Compound & Symmetry & Functional & Result \\
\hline
Rb4NaCe3Se8 & R-3m & r2SCAN+rVV10 & main component V_zz of the EFG tensor at Na 0.27 ×10²¹ V/m²; η of the EFG at Na 0.00; magnitude of C_Q(Na) 0.680 MHz; highest zero-field quadrupole resonance frequency of the Na nuclei 0.340 MHz \\
Cs2PuI4Cl2 & C2/m & r2SCAN+U & main component V_zz of the EFG tensor at Cs -1.75 ×10²¹ V/m²; η of the EFG at Cs 0.60; magnitude of C_Q(Cs) 0.145 MHz; highest zero-field quadrupole resonance frequency of the Cs nuclei 0.030 MHz; main component V_zz of the EFG tensor at I 19.7 ×10²¹ V/m²; η of the EFG at I 0.33 \\
Ca5CdSe6 & C2/m & r2SCAN+rVV10 & ΔE_hull 27 meV atom⁻¹; cohesive energy (E_coh) 4.43 eV atom⁻¹; mass density 4.31 g cm⁻³ \\
NaCuInBr6 & C2 & r2SCAN+rVV10 & ΔE_hull 44 meV atom⁻¹; cohesive energy (E_coh) 2.81 eV atom⁻¹; mass density 4.52 g cm⁻³ \\
CuMg14NiO16 & P4/mmm & r2SCAN+U shifted to the HSE06 gap & energy at which direct absorption first reaches 1 per micrometre 3.10 eV; computed absorption onset energy minus bandgap 0.08 eV; energy at which direct absorption first reaches 10 per micrometre 3.10 eV; 589 nm absorption coefficient due to k-conserving transitions 0.00 per μm; maximum theoretical PV efficiency for a 0.5-micrometer-thick absorber (direct absorption only) 1.9 % \\
Y5Co4 & C2/m & r2SCAN & g(E_F) 0.55 per eV per atom \\
CaRu2Ge2 & I4/mmm & r2SCAN & g(E_F) 0.38 per eV per atom \\
RbPbSbBr6 & P312 & r2SCAN shifted to the HSE06 gap + SOC & n(E ⊥ c) at 589 nm 2.23; refractive index n_c at 589 nm 2.19 \\